Task: estimate the HSE06 on r²SCAN geometries result for an O atom (bonded to 2 In and 1 Ga; 2.99 Å from the defect) at interstitial H (charge -1; as H on metal; nearest metals Zn at 1.7 Å, In at 1.9 Å, Zn at 2.7 Å, In at 2.9 Å and Ga at 3.3 Å) in amorphous InGaZnO4 (remark: such values missed their lab check; a learned potential made the glass; usually not the lowest form at this charge; includes a lasting rearrangement of the glass).
Answer: ¹⁷O NMR quadrupolar coupling parameter C_Q 6.10 MHz

Task: estimate the LAK on r²SCAN geometries result for an O atom (bonded to 2 In and 2 Zn; 3.18 Å from the defect) at an O vacancy (charge 0; the missing O was bonded to 1 In, 1 Ga and 2 Zn; nearest metals Ga at 1.7 Å, Zn at 1.9 Å, Zn at 2.0 Å, In at 2.9 Å and Ga at 3.2 Å) in amorphous In-Ga-Zn oxide (In:Ga:Zn = 4:2:3) (remark: such values missed their lab check; a learned potential made the glass).
Answer: ¹⁷O NMR quadrupolar coupling parameter C_Q 2.39 MHz